Computed values

theta-alumina, H_i-V_Al, charge 0, spin 1, on the Al site with 4 O at a mean 1.77 Å, about C1 symmetry, nucleus: Al with 6 O at 1.81 to 1.97 Å, part of the defect, 3.53 Å from the atom with the most spin by DD-PBE0 on HSE06 geometries (remark: the isotropic part lacks core polarization) → ²⁷Al isotropic hyperfine coupling constant -14.0 MHz, ²⁷Al dipolar hyperfine coupling b (A_∥ = a_iso + 2b) 0.43 MHz
2H-aluminum nitride, Ca_Al-Ca_Al, charge -1, spin 1/2, about Cs symmetry, nucleus: Al with 4 N at 1.84 to 1.91 Å, 2.99 Å from the atom with the most spin by HSE06 (remark: the isotropic part lacks core polarization) → ²⁷Al isotropic hyperfine coupling constant 0.50 MHz, ²⁷Al dipolar hyperfine coupling b (A_∥ = a_iso + 2b) 0.47 MHz